First-principles data

When HfO2 (011) (Pbca) deposited on cubic Al (111) is calculated with r2SCAN+rVV10 (remark: an idealized interface; this method failed its lab check), the relaxed-ion A/C of the interface is 0.1 m²/F and the EOT increase with ions allowed to relax is 0.0 Å. When cubic BaF2 (111) deposited on tetragonal Mo2N (100) is calculated with r2SCAN+rVV10 (remark: an idealized interface; this method failed its lab check), the relaxed-ion A/C of the interface is 0.1 m²/F and the EOT increase with ions allowed to relax is 0.0 Å.